1. clean anatase TiO2(101), surface Ti atom (bonded to 5 O, and to C of the adsorbate; 0.7 Å below the adsorbate-free surface's top heavy atom) beside intact adsorbed pyrrole, θ = 0.86 nm⁻²: r²SCAN on r²SCAN+rVV10 geometries atoms-in-molecules (AIM) charge on Ti in the ground state 2.27 e